Computed values

transition-state theory on rev-vdW-DF2//r²SCAN+rVV10 run on a-HfO₂ slab with 6.7 surface OH per nm², reaction O-[C3H9Si]* + HfI4 → O-HfI3* + [C3H9Si]I at a full inhibitor layer of (dimethylamino)trimethylsilane (bound by SiMe3(NMe2) + H* → SiC3H9* + C2H7N; 2.5 per nm²), 1.19 nm² periodic slab, gas held at 10 Pa (remark: not checked against measurements; one patch of a glass that a learned potential made; with estimated vibrations) finished: log10 of the site-normalised net rate (s⁻¹) at 150 °C, parallel reactions not considered = -17.2, log10 of the site-normalised net rate (s⁻¹) at 250 °C, parallel reactions not considered = -14.3, log10 of the site-normalised net rate (s⁻¹) at 350 °C, parallel reactions not considered = -12.2